transition-state theory on HSE06-D3(BJ)//r2SCAN+rVV10 gives the reaction O-H* + SnCl4 → O-SnCl3* + HCl on amorphous SiO2 with 4.1 OH/nm² (A = 1.45 nm², P = 10 Pa) (remark: r2SCAN+rVV10 missed its lab check on sticking probabilities; a lower path may exist; one patch of a glass that a learned potential made; the slab has a lower form) a Arrhenius activation energy of the reaction from the adsorbed state (250 °C) of 0.73 eV, a log10 of the rate constant of the reaction from the adsorbed state in s⁻¹ (250 °C) of 4.7, a log10 of the reverse rate constant in s⁻¹ (250 °C) of 10.9 and a log10 of the reaction probability per collision (250 °C) of -4.6.